DFT (r2SCAN) predicts that monoclinic sodium magnesium hafnium telluride Na2MgHfTe4 (P2/m, No. 10) has a mean Hf-site bond distance (CN = 6) of 2.916 Å. DFT (r2SCAN) predicts that monoclinic zirconium hafnium tantalum nitride ZrHf2TaN4 (P2/m, No. 10) has a mean Hf-site bond distance (CN = 6) of 2.235 Å. DFT (r2SCAN) gives SnHfSi2O8 (C2/m) a mean Hf-site bond distance (CN = 6) of 2.046 Å. DFT (r2SCAN) gives Mg2Hf2GeO8 (C2) a mean Hf-site bond distance (CN = 6) of 2.085 Å. DFT (r2SCAN) gives monoclinic magnesium hafnium oxide Mg2HfO4 (C2/m, No. 12) a mean Hf-site bond distance (CN = 6) of 2.095 Å. r2SCAN+rVV10 gives monoclinic Hf4Se7S (Cm, No. 8) a mean Hf-site bond distance (CN = 6) of 2.653 Å.